| Formula | Symmetry | Method | Lowest zone-centre optic mode frequency (negative when imaginary) [cm⁻¹] |
|---|---|---|---|
| MgZn3O4 | I-42m | rigid-ion Morse (force field) | 171.1 |